Simulation summary

crystal  space group  method  calculated energy band gap [eV]
CdMgSTe  Pmm2  TM  1.3